Computed values

According to r2SCAN, GeTe (space group R3m) (polar rhombohedral structure, in compression along [10-10], other stresses relaxed) (remark: past the first instability in r2SCAN) has a d_min(Ge–Te) at peak stress (neighbor pairs of the unstrained lattice) of 2.64 Å and a max. Ge-Te interatomic distance at max. stress (zero-strain neighbor list) of 3.90 Å.